Calculated properties

crystal, symmetry, case, theory, Néel temperature in the mean-field approximation from a fit to the energies of magnetic configurations [K]
alpha-iron sesquioxide, #167, transition: Néel, "r²SCAN+U fit to orders, mean field", 1023
CsOsCl6, R-3, transition: Néel, "r²SCAN+rVV10 fit to orders, mean field", 120
Cs2I4Ni, #63, -, "r²SCAN+rVV10 fit to orders, mean field", 86
dibarium ferrite, #51, transition: Néel, "r²SCAN+U fit to orders, mean field", 1061
F6FeLiRb2, #123, transition: Néel, "r²SCAN+U fit to orders, mean field", 380
As2CrO6V, #163, transition: Néel, "r²SCAN+rVV10 fit to orders, mean field", 625
Li3MnPS, #129, transition: Néel, "r²SCAN+rVV10 fit to orders, mean field", 1680
Br3CsV, #194, transition: Néel, "r²SCAN+U fit to orders, mean field", 326